Simulation summary

NaAg₄Cl₅ in I4/mmm, #139 was studied in r2SCAN+D4, where its atomic volume equals 21.1 Å3/atom.
Within HSE06, Si4C3Ge in P-43m (-3% biaxial strain in the (001) plane) (remark: doubtful: the k-mesh, or the interpolation on it, may be too coarse) is found to have a density of states within about 0.2 eV of the Fermi energy of 0.083 states/eV per atom.
Within PBEsol, Ni₃Ga₂Al in P4/mmm, #123 is found to have an atomic volume of 11.8 Å3/atom.
Within PET-OMat-S+D3(BJ) (machine-learned potential), BeO in P4₂/mnm, #136 (+2.4% equibiaxial strain in (001)) is found to have an energy difference ΔE with respect to the unstrained lattice of 11.02 meV atom⁻¹ and an average in-plane normal stress (+ tensile, − compressive) of 10.26 GPa.